First-principles data

r²SCAN molecular dynamics gives the recoil ejection of HfF2 from the surface of reconstruction of clean monoclinic HfO$_2$(001) in which 2 F were then put in place of O at 2.8 per nm² (kick along the outward normal to the group HfF2 as a whole with ligands that it shared with its neighbours, which has 4 Hf-O and 2 F-Hf bonds to the surface and whose Hf lies 1.21 Å below the highest atom, 1.06 nm² cell at 0 K, one trajectory after a recoil of 21.6 eV, the departing fragment being the kicked atoms with any ligands that hung on them, less any that have broken away) a retarding force on the leaving fragment at 13.4 fs of 6.45 eV/Å, a retarding force on the leaving fragment at 24.27 fs of 6.66 eV/Å, a retarding force on the leaving fragment at 38.31 fs of 6.00 eV/Å, a retarding force on the leaving fragment at 55.64 fs of 5.29 eV/Å, a retarding force on the leaving fragment at 73.23 fs of 3.56 eV/Å and a retarding force on the leaving fragment at 92.89 fs of 2.73 eV/Å. r²SCAN molecular dynamics predicts that the recoil ejection of AlF from the surface of F-modified α-Al$_2$O$_3$(0001) (O → 2 F, 7.3 nm⁻², from the bare surface) (kick along the outward normal to the group AlF as a whole with ligands that it shared with its neighbours, which has 2 Al-O, 3 Al-F and 1 F-Al bonds to the surface and whose Al lies 1.30 Å below the highest atom, 1.37 nm² cell at 0 K, one trajectory after a recoil of 8.921 eV, the departing fragment being the kicked atoms with any ligands that hung on them, less any that have broken away) (remark: may be off, as the trajectory didn't conserve energy well) has a retarding force on the leaving fragment at 8.88 fs of 5.32 eV/Å, a retarding force on the leaving fragment at 19.06 fs of 3.49 eV/Å, a retarding force on the leaving fragment at 31.86 fs of 3.12 eV/Å, a retarding force on the leaving fragment at 47.88 fs of 0.95 eV/Å, a retarding force on the leaving fragment at 64.65 fs of 0.62 eV/Å and a retarding force on the leaving fragment at 84.25 fs of 1.67 eV/Å. r²SCAN molecular dynamics gives the recoil ejection of ZnCl from the surface of initially bare wurtzite ZnO(10-10), then modified (O replaced by 2 Cl: 4.5 per nm²) (kick along the outward normal to the group ZnCl as a whole with ligands that it shared with its neighbours, which has 1 Zn-O, 2 Zn-Cl and 1 Cl-Zn bonds to the surface and whose Zn lies 1.23 Å below the highest atom, 1.34 nm² cell at 0 K, one trajectory after a recoil of 9.182 eV, the departing fragment being the kicked atoms with any ligands that hung on them, less any that have broken away) (remark: may be off, as the trajectory didn't conserve energy well) a retarding force on the leaving fragment at 108.59 fs of 2.73 eV/Å, a retarding force on the leaving fragment at 135.1 fs of 2.55 eV/Å, a retarding force on the leaving fragment at 186.58 fs of -0.50 eV/Å, a retarding force on the leaving fragment at 240.42 fs of 0.52 eV/Å and a retarding force on the leaving fragment at 303.41 fs of 1.35 eV/Å.